Relaxed structures from a DFT study of these cases:
- rutile TiO2 with 1 B for Ti and 1 F for O in 16 formula units; lowest arrangement found, stress-free
- anatase TiO2 with 1 B for Ti and 1 F for O in 16 formula units; lowest arrangement found, stress-free
- α-PbO2-type TiO2 with 1 B for Ti and 1 F for O in 16 formula units; lowest arrangement found, stress-free

They can include metastable forms, forms that only their symmetry keeps from distorting, and reference structures, such as a clean host or a free molecule. Many lattices were held, and may come from another functional. Learned potentials proposed many of the starting structures, and made any amorphous part.

A crystal, started in the rutile structure (1 B, 1 F, 31 O and 15 Ti atoms), loosely relaxed in PBEsol with the lattice free:
48
Lattice="4.6462 4.6064 5.8629 4.6472 4.6044 -5.8621 -4.6127 4.571 -5.8613" pbc="T T T"
O 0.814 8.351 -10.266
Ti 0.032 9.159 -8.861
Ti 2.251 6.784 -7.548
O 0.964 8.318 -7.344
Ti 0.085 4.703 -5.875
O 1.428 6.017 -5.895
F 3.206 7.808 -5.86
Ti 0.037 9.106 -5.916
Ti 4.636 4.601 -5.815
O 1.458 10.573 -5.848
O 0.942 3.708 -4.405
O -0.879 5.515 -4.403
O 3.67 5.546 -4.407
O 0.877 8.282 -4.402
O 5.517 8.298 -4.403
O 3.738 10.077 -4.403
Ti 2.231 6.831 -4.259
O -1.337 3.06 -3.188
O 6.041 6.025 -2.962
Ti 4.575 9.143 -2.973
O 3.22 3.201 -2.899
Ti -0.025 4.595 -2.904
O 1.394 5.972 -2.898
O 3.17 7.776 -2.924
Ti 0.014 9.126 -2.863
O 1.454 10.58 -2.95
O 5.924 10.492 -2.765
Ti 2.257 2.262 -1.483
O 0.839 3.642 -1.482
O -0.981 5.395 -1.518
O 0.954 8.332 -1.458
O 3.733 5.542 -1.433
Ti 6.866 6.903 -1.444
O 5.483 8.236 -1.445
O 3.66 10.01 -1.409
Ti 2.409 6.895 -1.284
O 1.326 5.963 -0.177
O 1.392 1.427 0.023
O 3.213 3.242 -0.008
Ti 0.095 4.696 -0.006
O 7.865 7.804 -0.042
O 3.328 7.675 0.24
Ti 2.325 2.312 1.467
O 3.795 5.662 1.457
B 3.469 6.998 1.456
Ti 6.967 6.951 1.466
O 3.209 3.24 2.929
O 3.724 5.542 4.36

A crystal, started in the rutile structure (Ti15BO31F), loosely relaxed in PBEsol with the lattice free:
{"group": "Cm", "cell": {"a": 13.01, "b": 11.736, "c": 9.16, "beta": 134.72}, "sites": [["B", "2a", 0.4941, 0.5, 0.6079], ["F", "2a", 0.21, 0.5, 0.1784], ["O", "2a", 0.021, 0.5, 0.7972], ["O", "2a", 0.0258, 0.5, 0.3025], ["O", "2a", 0.0263, 0, 0.3004], ["O", "2a", 0.0311, 0, 0.7923], ["O", "2a", 0.2142, 0, 0.1867], ["O", "2a", 0.2192, 0.5, 0.692], ["O", "2a", 0.2251, 0, 0.6982], ["O", "4b", 0.0152, 0.2445, 0.3009], ["O", "4b", 0.0257, 0.2493, 0.8], ["O", "4b", 0.215, 0.2479, 0.6961], ["O", "4b", 0.2214, 0.2524, 0.188], ["O", "4b", 0.2615, 0.3566, 0.4926], ["O", "4b", 0.2725, 0.3781, 0.995], ["O", "4b", 0.2744, 0.1271, 0.4966], ["O", "4b", 0.2774, 0.1234, 0.0021], ["O", "4b", 0.4656, 0.1249, 0.4927], ["O", "4b", 0.47, 0.3745, 0.9934], ["O", "4b", 0.4722, 0.1276, 0.9995], ["O", "4b", 0.4777, 0.3957, 0.5207], ["Ti", "2a", 0.3748, 0, 0.9968], ["Ti", "2a", 0.3758, 0.5, 0.0038], ["Ti", "2a", 0.3794, 0, 0.4953], ["Ti", "4b", 0.1133, 0.3714, 0.9792], ["Ti", "4b", 0.1212, 0.3762, 0.4983], ["Ti", "4b", 0.1237, 0.127, 0.006], ["Ti", "4b", 0.1323, 0.1265, 0.497], ["Ti", "4b", 0.3671, 0.2656, 0.4913], ["Ti", "4b", 0.3673, 0.2483, 0.9964]]}

A crystal, started in the rutile structure (1 B, 1 F, 31 O and 15 Ti atoms), relaxed in PBEsol with the lattice free:
48
Lattice="4.6422 4.5972 5.854 4.638 4.5973 -5.8508 -4.6208 4.576 -5.854" pbc="T T T"
O 0.907 8.312 -10.272
O 0.88 8.261 -7.351
Ti 2.474 11.518 -7.39
Ti 2.294 6.868 -7.331
Ti -2.272 6.857 -7.163
O 1.449 6.004 -5.882
O 3.246 7.802 -5.933
O -1.301 7.672 -5.641
O 0.872 3.717 -4.439
O 3.749 5.517 -4.421
O -0.83 5.665 -4.423
Ti 2.351 6.94 -4.417
B -1.165 7.005 -4.415
O 0.965 8.311 -4.432
O 5.457 8.361 -4.432
O 3.707 10.138 -4.437
O -1.328 7.66 -3.19
O -1.397 3.24 -2.971
O 3.192 3.222 -2.968
O 1.454 6.002 -2.984
Ti 4.679 9.178 -3.016
O 6.062 10.624 -2.994
Ti 0.033 4.541 -2.931
Ti 4.525 4.52 -2.948
O 3.241 7.807 -2.937
F 5.935 5.964 -2.787
O 0.96 3.755 -1.5
O 3.681 5.448 -1.454
O -0.897 5.536 -1.547
Ti 2.257 6.906 -1.51
O 0.872 8.243 -1.531
O 5.584 8.341 -1.519
O 3.756 10.14 -1.479
O 1.309 1.354 -0.228
Ti 4.716 4.706 -0.053
O 6.074 6.028 -0.081
O 7.83 7.808 -0.071
Ti 4.662 9.152 -0.103
Ti 0.033 0.059 -0.004
Ti 0.043 4.573 0.015
O 1.422 6.027 -0.019
O 3.233 7.846 -0.048
O 3.766 5.547 1.416
Ti 2.351 6.915 1.431
Ti 6.959 6.9 1.447
Ti 4.701 4.708 2.897
O 6.055 6.022 2.903
O 3.666 5.445 4.292

A crystal, started in the rutile structure (1 B, 1 F, 31 O and 15 Ti atoms), relaxed in r2SCAN+rVV10 with the lattice free:
48
Lattice="4.6317 4.5899 5.8724 4.6278 4.5899 -5.8693 -4.6088 4.5671 -5.8723" pbc="T T T"
O 0.908 8.298 -10.303
Ti 2.292 6.861 -7.365
O 0.88 8.249 -7.372
Ti 2.469 11.499 -7.414
Ti -2.27 6.838 -7.186
O 1.44 5.994 -5.899
O 3.241 7.786 -5.95
O -1.297 7.659 -5.652
O 0.87 3.711 -4.45
O 3.737 5.507 -4.434
O -0.847 5.652 -4.436
Ti 2.352 6.927 -4.438
B -1.181 6.989 -4.429
O 0.974 8.307 -4.445
O 5.451 8.339 -4.445
O 3.698 10.114 -4.448
O -1.324 7.647 -3.207
O -1.394 3.233 -2.976
O 3.189 3.215 -2.977
Ti 4.516 4.512 -2.964
O 1.443 5.992 -2.993
Ti 4.676 9.157 -3.026
O 6.047 10.605 -3.002
Ti 0.039 4.543 -2.941
O 3.235 7.791 -2.945
F 5.924 5.955 -2.806
O 0.961 3.747 -1.503
O 3.67 5.44 -1.46
O -0.896 5.524 -1.548
Ti 2.261 6.893 -1.517
O 0.871 8.23 -1.534
O 5.575 8.323 -1.524
O 3.749 10.121 -1.484
O 1.309 1.357 -0.21
Ti 4.702 4.696 -0.053
O 6.057 6.021 -0.083
O 7.816 7.794 -0.069
Ti 4.659 9.146 -0.1
Ti 0.035 0.061 -0.011
Ti 0.052 4.561 0.016
O 1.416 6.016 -0.019
O 3.226 7.833 -0.048
O 3.759 5.542 1.421
Ti 2.347 6.908 1.429
Ti 6.948 6.887 1.448
Ti 4.691 4.699 2.902
O 6.04 6.015 2.919
O 3.657 5.434 4.308

A crystal, started in the rutile structure (1 B, 1 F, 31 O and 15 Ti atoms), relaxed in LDA with the lattice free:
48
Lattice="4.5947 4.553 5.8143 4.5906 4.5528 -5.8109 -4.5754 4.5335 -5.8141" pbc="T T T"
O 0.902 8.233 -10.198
Ti 2.274 6.809 -7.294
O 0.87 8.181 -7.3
Ti 2.438 11.418 -7.333
Ti -2.251 6.799 -7.127
O 3.214 7.727 -5.894
O 1.426 5.943 -5.836
O -1.288 7.606 -5.605
O 0.86 3.673 -4.408
O 3.708 5.469 -4.387
O -0.835 5.609 -4.394
B -1.168 6.941 -4.387
Ti 2.334 6.872 -4.394
O 0.953 8.232 -4.4
O 5.411 8.267 -4.401
O 3.667 10.034 -4.405
O -1.32 7.592 -3.168
O 1.43 5.941 -2.968
Ti 4.637 9.09 -2.998
O 5.996 10.518 -2.974
O -1.385 3.208 -2.943
O 3.161 3.19 -2.949
Ti 0.038 4.515 -2.908
Ti 4.486 4.481 -2.933
O 3.208 7.733 -2.913
F 5.876 5.905 -2.769
O 0.959 3.717 -1.491
O -0.888 5.482 -1.533
Ti 2.245 6.84 -1.501
O 0.857 8.161 -1.518
O 5.535 8.254 -1.507
O 3.721 10.044 -1.473
O 3.637 5.399 -1.446
O 1.297 1.344 -0.221
Ti 4.659 4.652 -0.05
O 6.011 5.967 -0.085
O 7.755 7.735 -0.06
O 3.198 7.773 -0.051
Ti 4.621 9.08 -0.1
Ti 0.032 0.058 -0.01
Ti 0.049 4.531 0.015
O 1.403 5.967 -0.017
O 3.725 5.497 1.407
Ti 6.88 6.834 1.437
Ti 2.328 6.857 1.415
Ti 4.646 4.652 2.877
O 5.992 5.959 2.893
O 3.621 5.389 4.268

A crystal, started in the columbite structure (1 B, 1 F, 31 O and 15 Ti atoms), loosely relaxed in PBEsol with the lattice free:
48
Lattice="4.5068 5.5304 -0.0623 4.4988 -5.5236 -0.0019 0.0692 0.0539 -9.7276" pbc="T T T"
O 8.035 -0.703 -9.353
O 3.269 2.049 -9.421
O 3.316 -3.449 -9.299
O 3.495 -0.672 -9.337
Ti 6.81 -1.829 -8.579
Ti 4.512 0.971 -8.571
Ti 4.521 -4.617 -8.507
Ti 2.297 -1.795 -8.442
O 5.757 -3.45 -7.728
O 5.576 -0.681 -7.746
O 5.771 2.079 -7.707
O 1.094 -0.654 -7.627
O 3.335 -2.143 -6.887
O 3.506 0.631 -6.93
O 8.009 0.623 -6.936
O 3.335 3.384 -6.931
Ti 4.563 -0.95 -6.13
Ti 2.319 1.81 -6.145
Ti 6.802 1.778 -6.105
Ti 4.504 4.581 -6.033
O 5.741 -2.127 -5.313
O 5.586 0.637 -5.288
O 5.801 3.394 -5.293
O 0.968 0.831 -5.142
O 7.944 -0.75 -4.555
O 3.495 -0.672 -4.503
O 3.32 2.083 -4.505
O 3.514 -3.456 -4.435
B 4.822 -3.857 -4.188
Ti 6.782 -1.789 -3.692
Ti 4.484 0.906 -3.68
Ti 2.304 -1.841 -3.621
O 5.569 -3.489 -3.047
O 5.77 2.022 -2.888
O 5.51 -0.695 -2.842
O 1.092 -0.841 -2.734
O 3.413 0.603 -2.082
O 3.232 3.325 -2.081
O 3.289 -2.213 -1.984
F 7.84 0.508 -1.953
Ti 2.111 1.731 -1.359
Ti 4.526 4.49 -1.333
Ti 4.481 -1.002 -1.238
Ti 6.661 1.834 -1.22
O 5.683 -2.189 -0.463
O 0.965 0.581 -0.447
O 5.489 0.602 -0.428
O 5.676 3.322 -0.412

A crystal, started in the columbite structure (1 B, 1 F, 31 O and 15 Ti atoms), loosely relaxed in PBEsol with the lattice free:
48
Lattice="4.5554 5.4671 -0.0014 4.597 -5.5016 0.0075 -0.0065 0.0079 -9.7544" pbc="T T T"
O 3.469 -0.661 -9.602
O 3.382 -3.361 -9.363
O 8.109 -0.692 -9.364
F 3.419 2.038 -9.354
Ti 4.624 -4.496 -8.554
Ti 4.756 0.789 -8.59
Ti 2.265 -1.806 -8.537
Ti 6.83 -1.81 -8.519
O 5.882 -3.431 -7.716
O 5.604 -0.671 -7.733
O 1.059 -0.641 -7.746
O 5.833 2.073 -7.747
O 3.539 0.59 -6.985
O 8.101 0.616 -6.951
O 3.343 -2.099 -6.948
O 3.361 3.341 -6.94
Ti 4.552 4.519 -6.152
Ti 2.396 1.734 -6.081
Ti 6.857 1.745 -6.106
Ti 4.536 -0.985 -6.037
O 5.843 -2.111 -5.325
O 1.043 0.651 -5.301
O 5.586 0.665 -5.318
O 5.809 3.383 -5.312
O 3.324 -3.385 -4.482
O 3.515 -0.673 -4.489
O 8.128 -0.668 -4.532
O 3.345 2.008 -4.485
Ti 4.541 -4.584 -3.744
Ti 2.199 -1.773 -3.698
Ti 6.834 -1.795 -3.689
Ti 4.645 0.861 -3.575
O 5.715 -0.591 -3.044
O 5.785 -3.386 -2.875
O 1.008 -0.644 -2.87
O 5.827 2.107 -2.84
O 8.117 0.658 -2.064
O 3.318 3.35 -2.065
O 3.248 -1.881 -1.946
O 3.482 0.509 -1.935
Ti 2.092 1.935 -1.302
B 3.449 -0.71 -1.244
Ti 6.918 1.802 -1.221
Ti 4.522 4.516 -1.206
O 1.023 0.633 -0.434
O 5.772 3.393 -0.378
O 5.975 -2.242 -0.3
O 5.742 0.733 -0.348

A crystal, started in the columbite structure (1 B, 1 F, 31 O and 15 Ti atoms), loosely relaxed in PBEsol with the lattice free:
48
Lattice="4.4825 5.5016 0.0131 4.5298 -5.5411 0.0592 -0.0779 0.041 -9.7451" pbc="T T T"
O 3.232 2.058 -9.361
O 3.221 -3.403 -9.313
O 3.384 -0.626 -9.309
O 7.682 -0.647 -9.225
B 6.362 -1.058 -8.984
Ti 4.282 -4.653 -8.49
Ti 2.163 -1.784 -8.479
Ti 4.404 1.035 -8.512
O 5.635 -0.693 -7.839
O 0.94 -0.648 -7.716
F 5.617 -3.561 -7.572
O 5.689 2.114 -7.649
O 3.307 -2.103 -6.905
O 3.477 0.601 -6.882
O 7.916 0.606 -6.798
O 3.325 3.301 -6.717
Ti 4.6 -0.991 -6.162
Ti 2.344 1.848 -6.064
Ti 4.407 4.547 -6.068
Ti 6.705 1.833 -6.024
O 5.524 0.625 -5.253
O 5.725 -2.126 -5.221
O 1.026 0.675 -5.219
O 5.715 3.401 -5.222
O 3.51 -0.705 -4.493
O 3.278 -3.417 -4.418
O 7.96 -0.697 -4.351
O 3.232 2.036 -4.399
Ti 2.274 -1.799 -3.683
Ti 4.546 -4.565 -3.626
Ti 6.725 -1.846 -3.552
Ti 4.488 0.898 -3.617
O 1.026 -0.668 -2.793
O 5.514 -0.674 -2.782
O 5.689 2.069 -2.8
O 5.699 -3.416 -2.695
O 3.279 -2.125 -1.997
O 3.437 0.621 -1.984
O 7.954 0.601 -1.951
O 3.248 3.388 -2.001
Ti 4.433 -0.951 -1.174
Ti 6.751 1.778 -1.226
Ti 4.497 4.536 -1.23
Ti 2.251 1.828 -1.109
O 5.545 0.633 -0.359
O 0.967 0.647 -0.349
O 5.681 3.408 -0.346
O 5.816 -1.936 -0.196

A crystal, started in the columbite structure (1 B, 1 F, 31 O and 15 Ti atoms), relaxed in PBEsol with the lattice free:
48
Lattice="4.5654 5.4872 0.0022 4.5564 -5.4797 0.0098 -0.0129 0.0069 -9.7421" pbc="T T T"
O 3.537 -0.624 -9.345
O 8.085 -0.635 -9.348
O 3.302 2.093 -9.343
O 3.415 -3.33 -9.163
Ti 2.407 -1.878 -8.568
Ti 4.529 -4.54 -8.513
Ti 6.825 -1.788 -8.516
Ti 4.545 0.991 -8.483
O 5.826 -3.382 -7.682
O 1.068 -0.719 -7.706
O 5.599 -0.625 -7.724
O 5.807 2.082 -7.674
O 3.315 -2.059 -6.868
O 8.108 0.649 -6.863
O 3.538 0.664 -6.894
O 3.335 3.39 -6.914
Ti 4.568 -0.947 -6.077
Ti 2.297 1.833 -6.118
Ti 6.854 1.787 -6.059
Ti 4.654 4.487 -6.139
O 5.807 -2.08 -5.259
O 1.079 0.646 -5.278
O 5.614 0.653 -5.248
O 5.821 3.366 -5.211
O 3.537 -0.628 -4.459
O 8.116 -0.639 -4.461
O 3.341 2.11 -4.465
O 3.307 -3.408 -4.42
Ti 4.635 -4.537 -3.72
Ti 6.878 -1.737 -3.662
Ti 4.537 0.942 -3.666
Ti 2.347 -1.811 -3.565
O 5.803 -3.389 -2.829
O 1.068 -0.653 -2.832
O 5.648 -0.611 -2.84
O 5.75 2.07 -2.593
O 3.437 -1.99 -2.092
F 8.154 0.605 -2.083
O 3.502 0.682 -2.057
O 3.333 3.427 -2.03
Ti 4.584 -0.93 -1.246
Ti 2.246 1.79 -1.22
B 5.746 2.004 -1.205
Ti 4.54 4.572 -1.225
O 5.554 0.847 -0.494
O 5.77 3.232 -0.504
O 5.833 -2.065 -0.393
O 1.055 0.608 -0.415

A crystal, started in the columbite structure (1 B, 1 F, 31 O and 15 Ti atoms), loosely relaxed in r2SCAN+rVV10 with the lattice free:
48
Lattice="4.5616 5.4875 0.0026 4.5513 -5.4789 0.0096 -0.0131 0.0064 -9.7483" pbc="T T T"
O 3.53 -0.618 -9.355
O 8.071 -0.628 -9.356
O 3.304 2.099 -9.351
O 3.413 -3.324 -9.187
Ti 2.402 -1.876 -8.576
Ti 4.519 -4.531 -8.521
Ti 6.821 -1.784 -8.52
Ti 4.543 0.991 -8.493
O 5.816 -3.376 -7.685
O 1.07 -0.713 -7.71
O 5.597 -0.621 -7.726
O 5.799 2.088 -7.679
O 3.315 -2.066 -6.876
O 8.095 0.646 -6.872
O 3.531 0.66 -6.902
O 3.336 3.385 -6.919
Ti 4.561 -0.949 -6.08
Ti 2.295 1.828 -6.122
Ti 6.846 1.785 -6.063
Ti 4.652 4.485 -6.142
O 5.796 -2.086 -5.26
O 1.079 0.641 -5.278
O 5.612 0.648 -5.248
O 5.81 3.36 -5.209
O 3.528 -0.625 -4.461
O 8.104 -0.632 -4.466
O 3.342 2.113 -4.47
O 3.307 -3.403 -4.425
Ti 4.628 -4.534 -3.72
Ti 6.871 -1.734 -3.665
Ti 4.534 0.946 -3.665
Ti 2.347 -1.813 -3.561
O 5.793 -3.385 -2.828
O 1.067 -0.649 -2.829
O 5.645 -0.608 -2.84
O 5.749 2.071 -2.588
O 3.435 -2.001 -2.087
F 8.137 0.608 -2.083
O 3.498 0.677 -2.058
O 3.333 3.423 -2.034
Ti 4.579 -0.934 -1.247
Ti 2.242 1.789 -1.22
B 5.751 2.002 -1.204
Ti 4.534 4.571 -1.226
O 5.562 0.849 -0.493
O 5.761 3.229 -0.506
O 5.825 -2.068 -0.389
O 1.056 0.605 -0.414

A crystal, started in the columbite structure (1 B, 1 F, 31 O and 15 Ti atoms), loosely relaxed in LDA with the lattice free:
48
Lattice="4.5254 5.4338 0.005 4.5163 -5.4263 0.0082 -0.0141 0.0029 -9.6709" pbc="T T T"
O 3.506 -0.614 -9.276
O 8.01 -0.63 -9.277
O 3.274 2.072 -9.274
O 3.378 -3.302 -9.107
Ti 4.492 -4.503 -8.454
Ti 2.373 -1.865 -8.512
Ti 6.763 -1.781 -8.452
Ti 4.506 0.967 -8.422
O 1.057 -0.708 -7.655
O 5.546 -0.62 -7.668
O 5.772 -3.349 -7.629
O 5.755 2.065 -7.62
O 3.305 3.354 -6.86
O 3.279 -2.044 -6.819
O 8.037 0.638 -6.81
O 3.506 0.653 -6.84
Ti 2.276 1.817 -6.065
Ti 4.607 4.45 -6.087
Ti 4.522 -0.936 -6.032
Ti 6.794 1.779 -6.018
O 5.755 -2.066 -5.22
O 1.068 0.633 -5.24
O 5.565 0.64 -5.213
O 5.766 3.328 -5.167
O 3.277 -3.375 -4.389
O 3.504 -0.623 -4.423
O 8.045 -0.632 -4.427
O 3.312 2.089 -4.431
Ti 4.59 -4.499 -3.689
Ti 6.815 -1.732 -3.632
Ti 4.509 0.926 -3.64
Ti 2.323 -1.805 -3.538
O 5.753 -3.352 -2.812
O 1.053 -0.642 -2.81
O 5.596 -0.603 -2.819
O 5.709 2.051 -2.575
O 3.404 -1.983 -2.073
F 8.07 0.603 -2.064
O 3.476 0.672 -2.039
O 3.304 3.387 -2.011
Ti 4.541 -0.919 -1.234
Ti 2.234 1.781 -1.212
B 5.712 1.983 -1.195
Ti 4.502 4.538 -1.21
O 5.513 0.834 -0.49
O 5.723 3.203 -0.497
O 5.781 -2.047 -0.39
O 1.046 0.599 -0.413
